When a nanosheet of SnHfS3Se is calculated with rev-vdW-DF2 (remark: doubtful), the work function is 6.31 eV.